Simulation summary

Formula; Space group; Theory; Theoretical E_g^dir [eV]
PbGeS2; R-3m; HSE06; 0.48